Computed values

Task: estimate the r²SCAN+rVV10 result for Li2ZnGe (110) (space group F-43m).
Answer: vacuum work function 2.8 eV

Task: estimate the r2SCAN result for Ni8ZnSi2 (103) (space group Immm) (non-spin-polarized).
Answer: vacuum work function 4.8 eV

Q: What does r2SCAN give for the (31-1) surface of Hf2Zr2N3 (space group C2/m)?
A: The vacuum work function is 2.9 eV.

Task: estimate the r2SCAN result for Ni2ZrGe (10-12) (space group P63/mmc).
Answer: vacuum work function 4.0 eV

Task: estimate the r2SCAN result for the (112) surface of TiW3 (space group Immm).
Answer: vacuum work function 4.8 eV

Q: What does PBEsol give for TiPd2 (112) (space group I4/mmm)?
A: The vacuum work function is 4.1 eV.

Q: What does r2SCAN give for Ta5GaSn2 (211) (space group I4/mcm)?
A: The vacuum work function is 4.0 eV.

Task: estimate the r2SCAN result for Ag4TeS5 (001) (space group I4/m).
Answer: vacuum work function 4.9 eV

Task: estimate the r2SCAN result for α-pentatantalum trisilicide (211) (space group I4/mcm).
Answer: vacuum work function 4.3 eV

Q: What does r2SCAN give for BiCo2O6 (10-11) (space group P-31m)?
A: The vacuum work function is 6.4 eV.

Task: estimate the r2SCAN result for the (20-21) surface of HfCuGe (space group P-62m).
Answer: vacuum work function 4.1 eV

Task: estimate the LDA result for the (21-30) surface of kotulskite (PdTe) (space group P63/mmc).
Answer: vacuum work function 5.0 eV

Q: What does r2SCAN give for Ta2Be3 (041) (space group Cmcm)?
A: The vacuum work function is 5.0 eV.

Q: What does r2SCAN give for the (101) surface of SrSm2FeS5 (space group I4/mcm)?
A: The vacuum work function is 4.8 eV.

Task: estimate the r²SCAN+rVV10 result for the (31-3) surface of Mn2Pd5Au5 (space group C2/m).
Answer: vacuum work function 5.0 eV

Q: What does r2SCAN give for CaAl2Si2 (10-12) (space group P-3m1)?
A: The vacuum work function is 3.2 eV.

Q: What does r2SCAN give for the (0001) surface of Hf3Ti2Sb3 (space group P63/mcm)?
A: The vacuum work function is 3.5 eV.

Q: What does r2SCAN give for Zr6RuO (110) (space group P-1)?
A: The vacuum work function is 3.2 eV.

Q: What does r2SCAN give for antiperovskite Ca3TlN (111)?
A: The vacuum work function is 3.4 eV.

Q: What does r2SCAN give for the (116) surface of WCr2 (space group I4/mmm) (no spin)?
A: The vacuum work function is 4.2 eV.

Q: What does r2SCAN give for Zr3C2 (012) (space group Fddd)?
A: The vacuum work function is 3.1 eV.

Task: estimate the r2SCAN result for LiNi4O5 (001) (space group I4/m).
Answer: vacuum work function 4.5 eV

Task: estimate the r2SCAN result for Nd2CuSn6 (130) (space group Cmmm).
Answer: vacuum work function 4.3 eV

Q: What does r2SCAN give for ErMnGe (210) (space group Pnma)?
A: The vacuum work function is 4.0 eV.

Task: estimate the r2SCAN result for Ca3YPt4 (116) (space group I4/mmm).
Answer: vacuum work function 2.8 eV

Task: estimate the r²SCAN+rVV10 result for the (111) surface of ScZr2Sb (space group P42/mmc).
Answer: vacuum work function 3.4 eV

Q: What does r2SCAN give for SrRu2Ga2C (001) (space group P4/mmm)?
A: The vacuum work function is 2.3 eV.

Task: estimate the r2SCAN result for Pt2CuIn (212) (space group P4/mmm).
Answer: vacuum work function 4.7 eV

Task: estimate the r²SCAN+rVV10 result for the (0001) surface of KZrS2 (space group R-3m).
Answer: vacuum work function 2.3 eV

Q: What does RPBE give for the (01-18) surface of CdSn2As2 (space group R-3m)?
A: The vacuum work function is 4.1 eV.

Task: estimate the r2SCAN result for the (110) surface of HfAu (space group P4/nmm).
Answer: vacuum work function 4.5 eV

Task: estimate the r2SCAN result for Hf4TaOs5 (111) (space group P4/mmm).
Answer: vacuum work function 4.4 eV